We ran SevenNet-0 (machine-learned potential) on the La-Ni-Al compound La2NiAl8 (P4/mmm) (shear strain of +3.38% between the [001] and [110] directions) and found that its energy relative to the unstrained cell is 9.778 meV/atom and its shear stress is 1.025 GPa.
As measured, Ga0.5In0.5As (alloy, F-43m) has a band gap of 0.72 eV (polycrystal, 300 K, direct, n = 5e16 to 2.5e18 cm-3, photoconductivity). We ran HSE on CuAu-type InGaAs2 (external pressure of 3 GPa) and found that its calculated band gap is 1.0 eV.
We ran GGA-PBE on Y2ScAlN4 (R-3m) and found that its mean electron effective mass is 0.26 m_e.
We ran GGA-PBE on CeNi2SiGe (I4mm) (shear strain of +1.12% between the [001] and [110] directions) and found that its energy relative to the unstrained cell is 0.316 meV/atom and its shear stress is 0.595 GPa.
When lutetium lanthanum scandium silicide (LuLa4Sc3Si4) (C2/m) is calculated with PET-OMAD-S (machine-learned potential) (remark: without LO-TO splitting), the highest zone-center phonon frequency is 320 cm-1.
When BaSrPI (R3m) is calculated with HSE06@PBE, the calculated smallest direct gap is 2.152 eV.
We ran GGA-PBEsol on Nb2CN (R-3m) and found that its density of states within about 0.4 eV of the Fermi level is 0.324 states/eV per atom.
We ran GFN1-xTB (tight binding) on Ga2AlPAs2 (P3m1) and found that its bulk modulus is 60 GPa.